Calculated properties

Task: estimate the HSE06 ΔSCF on r2SCAN geometries result for the C_Si-Ge_Si complex in β-trisilicon tetranitride in P63/m, no. 176 (charge 0, atom: C with 4 N at 1.50 to 1.56 Å, part of the defect) (remark: such values missed their lab check).
Answer: C 1s core-level shift with respect to C_Si in the 0 charge state 0.01 eV